Calculated properties

compound, space group, functional, result
Zn3Al2Se6, C2, r²SCAN+rVV10, ρ 4.70 g cm⁻³; energy above the convex hull of competing phases 18 meV per atom; cohesive energy of the solid 3.51 eV/atom
GeO8P2Sr, #12, r2SCAN, ρ 3.97 g cm⁻³; energy above the convex hull of competing phases -23 meV per atom; cohesive energy of the solid 5.48 eV/atom
foordite Nb2O6Sn, -, r2SCAN, ρ 5.67 g cm⁻³; energy above the convex hull of competing phases -29 meV per atom; cohesive energy of the solid 6.27 eV/atom
CoFeSm, #74, r2SCAN, ρ 8.86 g cm⁻³; Fermi-level density of states 0.59 per eV per atom
Bi2OSe2, #129, r²SCAN+rVV10, ρ 8.24 g cm⁻³; energy above the convex hull of competing phases 32 meV per atom; cohesive energy of the solid 3.41 eV/atom
Au2NaZn9, #141, r2SCAN, ρ 8.47 g cm⁻³; energy above the convex hull of competing phases 24 meV per atom; cohesive energy of the solid 1.91 eV/atom; Fermi-level density of states 0.29 per eV per atom
BRu3Zr, #221, r2SCAN, ρ 9.74 g cm⁻³; energy above the convex hull of competing phases 8 meV per atom; cohesive energy of the solid 6.65 eV/atom; Fermi-level density of states 0.42 per eV per atom
MgRh2Y2, #127, r2SCAN, ρ 6.43 g cm⁻³; energy above the convex hull of competing phases 59 meV per atom; cohesive energy of the solid 4.86 eV/atom; Fermi-level density of states 0.58 per eV per atom